Simulation summary

- diamond cubic Si (space group Fd-3m, no. 227), Pt–Te complex (Pt_{Si}–Te_{Si}), charge +1, spin 1/2, about Cs symmetry, nucleus: Si with 4 Si at 2.35 to 2.37 Å, 5.97 Å from the atom with the most spin, mean of 2 alike: hybrid DFT (HSE06) (remark: the isotropic part lacks core polarization) eigenvalue of A(²⁹Si) closest to zero -14.7 MHz, median-magnitude eigenvalue of A(²⁹Si) -15.1 MHz, ²⁹Si HF tensor principal value Aii (largest in magnitude) -23.1 MHz
- 4H-SiC (space group P63mc, no. 186), substitutional Be impurity at the C site, 4H polytype, charge +1, spin 3/2, on the quasi-cubic site of C, about C3v symmetry, nucleus: Si with 4 C at 1.87 to 1.90 Å, 4.76 Å from the atom with the most spin, mean of 3 alike: hybrid DFT (HSE06) (remark: this charge is never the stable one; the isotropic part lacks core polarization) eigenvalue of A(²⁹Si) closest to zero -3.77 MHz, median-magnitude eigenvalue of A(²⁹Si) -3.88 MHz, ²⁹Si HF tensor principal value Aii (largest in magnitude) -7.19 MHz
- α-quartz SiO2 (space group P3221), As on Si's site next to Ga on Si's site, charge -1, spin 1/2, about C1 symmetry, nucleus: Si with 4 O at 1.60 to 1.63 Å, 2.96 Å from the atom with the most spin: hybrid DFT (HSE06) (remark: this charge is never the stable one; the isotropic part lacks core polarization) eigenvalue of A(²⁹Si) closest to zero 11.6 MHz, median-magnitude eigenvalue of A(²⁹Si) 12.8 MHz, ²⁹Si HF tensor principal value Aii (largest in magnitude) 13.9 MHz